Calculated properties

| Formula | Space group | Method | Mean energy of a set of vacancies [eV] |
|---|---|---|---|
| TiHf₂Si₂ | P4/mbm, No. 127 | DFT (r2SCAN) | 2.90 |